Computed values

Within PBEsol on HSE06 geometries, fluorine substituting for oxygen neighboring gallium substituting for zirconium in monoclinic ZrO2 (charge +1, spin 1/2, on the O site with 3 Zr at a mean 2.09 Å, about C1 symmetry, nucleus: Zr with 7 O at 2.03 to 2.30 Å, 2.3 Å from the atom with the most spin) (remark: a lower, rearranged state exists) is found to have a ⁹¹Zr quadrupole coupling constant CQ of -23.5 MHz and a N↑ − N↓ in the atom's Voronoi cell of -0.010 electrons.
Magnesium substituting for hafnium neighboring tungsten substituting for hafnium in ordered Hf0.5Zr0.5O2 [Pc] (polar orthorhombic phase, Hf and Zr in alternate (001) planes, charge +1, spin 1/2, about C1 symmetry, nucleus: Zr with 7 O at 2.02 to 2.28 Å, 2.28 Å from the atom with the most spin) was studied in DD-PBE0 on HSE06 geometries, where its ⁹¹Zr quadrupole coupling constant CQ equals -33.9 MHz and its N↑ − N↓ in the atom's Voronoi cell equals -0.011 electrons.